Calculated properties

Compound & Space group & Functional & K (self-consistent r2SCAN+SOC) [MJ/m³] & E_MCA per magnetic atom (self-consistent r2SCAN+SOC) [meV] \\
\hline
CmSI & Pmmn & r2SCAN with spin-orbit coupling, self-consistent & 1.38 & 0.921 \\